DFT results

[r²SCAN] AlPO4 (space group P6422): lattice constant a = 5.115 Å, lattice constant c = 11.26 Å, density = 2.382 g/cm³, mean distance to the nearest neighbour = 1.554 Å, shortest distance from Al to its first shell of neighbours = 1.729 Å, longest distance from Al to its first shell of neighbours = 1.729 Å; vs observed: a = 5.029, c = 11.05 Å (high-quartz, high-temperature form); AlPO4 (phase not stated): density = 2.59 g/cm³ (298 K, hexagonal)
[r²SCAN] Cd2ZnS2Te (space group P3m1), uniaxial strain ∥ [1-100]: +0.75%: lattice constant a = 4.204 Å, lattice constant c = 10.45 Å, density = 5.032 g/cm³, mean distance to the nearest neighbour = 2.533 Å, shortest distance from S to its first shell of neighbours = 2.490 Å, longest distance from S to its first shell of neighbours = 2.563 Å
[r²SCAN] Sc5InN6 (space group P4/mmm), -2% biaxial strain in the (001) plane: lattice constant a = 3.141 Å, lattice constant c = 13.84 Å, density = 5.154 g/cm³, mean distance to the nearest neighbour = 2.221 Å, shortest distance from N to its first shell of neighbours = 2.221 Å, longest distance from N to its first shell of neighbours = 2.401 Å
[HSE06] Na2PtC6N6 (space group P-31m), biaxially strained by +1% in the (0001) plane: lattice constant a = 6.758 Å, lattice constant c = 6.663 Å, density = 2.503 g/cm³, mean distance to the nearest neighbour = 1.400 Å, shortest distance from C to its first shell of neighbours = 1.156 Å, longest distance from C to its first shell of neighbours = 1.156 Å
[r2SCAN+rVV10] tungsten ditelluride (WTe2) (space group P-6m2), biaxially strained by -0.5% in the (0001) plane: lattice constant a = 3.531 Å, lattice constant c = 29.07 Å, density = 9.291 g/cm³, mean distance to the nearest neighbour = 2.723 Å, shortest distance from W to its first shell of neighbours = 2.723 Å, longest distance from W to its first shell of neighbours = 2.724 Å; vs observed: unstrained WTe2 (orthorhombic, Pmn21): density = 9.43 g/cm³ (298 K)
[HSE06] CsKInBi (space group R3m), under an applied pressure of 2 GPa: lattice constant a = 5.155 Å, lattice constant c = 20.53 Å, density = 5.227 g/cm³, mean distance to the nearest neighbour = 3.322 Å, shortest distance from Cs to its first shell of neighbours = 3.523 Å, longest distance from Cs to its first shell of neighbours = 3.774 Å
[r²SCAN] Ir2HgGa (space group P42/mmc): lattice constant a = 6.383 Å, lattice constant c = 6.146 Å, density = 17.37 g/cm³, mean distance to the nearest neighbour = 2.662 Å
[PBEsol] LuAu3As2 (space group C2/m), at 10 GPa: lattice constant a = 15.13 Å, lattice constant b = 4.220 Å, lattice constant c = 7.023 Å, density = 14.13 g/cm³, mean distance to the nearest neighbour = 2.556 Å, shortest distance from Lu to its first shell of neighbours = 2.774 Å